Simulation summary

Q: What does r²SCAN give for Sb substituting for Al (site 3 of 3) in RuAl6 in Cmcm (1 in 24)?
A: The lattice constant a is 7.476 Å, the lattice constant b is 6.591 Å, the lattice constant c is 8.977 Å, the mean distance from the doped site to its 11 nearest neighbours is 2.953 Å and the change in volume per atom is 1.991 %.

Task: estimate the r2SCAN+rVV10 result for ZrTl₂Br₆ in R3̄.
Answer: lattice constant a 7.476 Å, lattice constant c 17.76 Å, density 5.677 g/cm³, mean distance to the nearest neighbour 2.785 Å and mean distance from Tl to its 9 nearest neighbours 3.570 Å

Task: estimate the r²SCAN result for Hf3Zr4TaN8 in R-3m.
Answer: lattice constant a 6.407 Å and lattice constant c 15.78 Å

Q: What does r²SCAN give for the point defect Ge(W) (site 2 of 2) in monoclinic WO₃ in P2₁/c (1 in 8)?
A: The lattice constant a is 7.577 Å, the lattice constant b is 7.376 Å, the lattice constant c is 10.67 Å, the mean distance from the doped site to its 6 nearest neighbours is 1.871 Å and the change in volume per atom is -1.870 %.

Task: estimate the r2SCAN+rVV10 result for the point defect Br(At) in PbAt₂ in C2/m (1 in 24).
Answer: lattice constant a 7.956 Å, lattice constant b 4.600 Å, lattice constant c 7.756 Å, mean distance from the doped site to its 3 nearest neighbours 3.073 Å and change in volume per atom -0.691 %

Q: What does GGA-PBEsol give for a film, in (101) orientation, of ZnRh₅ (about 10 Å thick ({331} on the underlying cubic axes))?
A: The lattice constant a is 2.692 Å, the lattice constant b is 11.45 Å, the mean distance to the nearest neighbour is 2.591 Å and the height between the outermost atoms is 9.359 Å.

Task: estimate the r²SCAN result for Mo₄Nb in I4/m.
Answer: lattice constant a 7.107 Å, lattice constant c 3.177 Å, density 9.867 g/cm³, mean distance to the nearest neighbour 2.737 Å and shortest distance between two atoms 2.729 Å

Q: What does r²SCAN give for Al₄HgSb₄Te in Cm?
A: The lattice constant a is 7.628 Å, the lattice constant b is 4.419 Å, the lattice constant c is 18.30 Å, the density is 5.016 g/cm³, the mean distance to the nearest neighbour is 2.674 Å and the mean distance from Al to its 4 nearest neighbours is 2.683 Å.